DFT results

a mean-field microkinetic model on r²SCAN+rVV10//rev-vdW-DF2 (worse than guessing on published processes) run on thermal-mode ALD Ru on Ru(0001) (precursor: Ru(CH2CHCHCH2)(CO)3, co-reactant: CH3CH(CH3)OH), doses: 10 Pa for 2 s then 100 Pa for 10 s, with 5 s purges (remark: this model missed its lab check; the precursor already loosens a ligand as it lands; the model has no sink for the precursor's carbon, so any that stays limits growth; no growth of Ru, with solid C favoured; that may be false, as this functional puts deposition too far uphill; not yet steady) finished: net growth per cycle of ruthenium at a deposition temperature of 100 °C = 0.00 atoms/nm²
r²SCAN+rVV10 run on OH adsorbed on bare Cu(100), coverage 0.99 per nm², intact finished: slab deformation energy = 0.10 eV, adsorbate distortion energy = 0.01 eV, interaction energy of the strained adsorbate and surface in the distortion/interaction analysis = -3.55 eV, Ec^nl contribution to E_ads = -0.13 eV, change in zero-point energy upon adsorption = 0.12 eV, top harmonic vibrational wavenumber of the adsorbate = 3722 cm-1